Computed values

Q: What does HSE06 hybrid DFT give for cadmium tin diphosphide chalcopyrite (structure from r2SCAN with the rVV10 vdW correction)?
A: The calculated energy band gap is 1.20 eV.
Experimentally, CdSnP2 (I-42d) has a band gap of 1.17 eV (chalcopyrite, 298 K, direct).